Calculated properties

r2SCAN gives NbTa3Co7Cu (P3m1) (+3% shear deformation between [1-100] and [0001]) a density of states N(E) averaged over approximately EF ± 0.4 eV of 1.073 states/eV per atom, a spin polarisation near the Fermi level of -1.99 % and a maximum local spin moment of 1.474 μ_B.
r2SCAN gives RuMo4Ni (P3m1) (under 2.5 GPa) a volume strain εV of -0.945 %.
TM gives Co7Pd (P-6m2) (remark: doubtful: it includes the strain energy of another functional's geometry) a ΔEf of 0.04 eV per atom.
HSE06 predicts that Zr6ZnBi2 (P-62m) has a V/N of 22.5 Å³ per atom.